Q: What does r2SCAN+rVV10 with HSE06 band edges give for SrS(100) contacted by AuSn4(010) (remark: this method failed a lab check: a barrier's change between two metals on one substrate)?
A: The Schottky barrier height for electrons is 1.57 eV and the Schottky barrier height for holes is 1.84 eV.

Task: estimate the r2SCAN+rVV10 with HSE06 band edges result for tetragonal ZrO2(001) contacted by Ga(001), coincidence cell 3 (remark: this method failed a lab check: a barrier's change between two metals on one substrate).
Answer: Schottky barrier height for electrons 0.951 eV and Schottky barrier height for holes 4.74 eV